RhMnAgCl₆ [P-31c, trigonal] / r2SCAN+U / magnetization M 0.00 μ_B/atom
SnPt₈ [I4/mmm, tetragonal] / r²SCAN / unscreened Drude ħω_p 5.91 eV / minimum unscreened plasma energy over polarizations 5.71 eV / negative of the ratio of the real to the imaginary part of the permittivity at 633 nm 0.52 / opaque-surface solar absorptance α_sol 29 % / visible light transmission (VLT) through a 10 nm film 21 % / spectral width of the indefinite-permittivity range 0.00 eV
Sr7HfN6 [Pbcn] / r2SCAN shifted to the HSE06 gap / index of refraction along a at a wavelength of 589 nm 2.60 / nb(589 nm) 2.55 / c-axis refractive index at 589 nm 2.58
Co₂₃Hf₆ [Fm-3m, cubic] / r²SCAN (remark: metallic, and in good metals electrons carry most of the heat) / B/G 1.95 / longitudinal sound velocity 5.30 km s⁻¹ / transverse sound velocity 2.93 km s⁻¹ / Debye sound velocity vD 3.26 km s⁻¹ / θD 415 K / minimal lattice thermal conductivity (k_min) 1.1 W/(m K)
ScAuSrSe₃ [Cmcm, orthorhombic] / r²SCAN / electron effective mass along the a axis 0.48 m0 / electron mass parallel to the b-axis 2.4 m0 / effective mass of electrons along the crystallographic c axis 2.9 m0
UBr4F [I4/m] / r2SCAN+rVV10 / occupation n_6d per U atom 1.8 / DOS-weighted average of E − E_VBM over occupied U 6d states -2.67 eV / occupation n_5f per U atom 2.7 / DOS-weighted average of E − E_VBM over occupied U 5f states -0.75 eV / occupation n_4p per Br atom 5.1 / DOS-weighted average of E − E_VBM over occupied Br 4p states -1.43 eV
InAg₅ [C2/m, monoclinic] / r²SCAN / cell volume per atom 18.0 Å³/atom
Sn₃BaS₄ [Cmcm, orthorhombic], recoil-free γ-ray resonance absorption by tin-119 / r2SCAN+rVV10 / average isomer shift relative to CaSnO₃ or SnO₂ 3.31 mm/s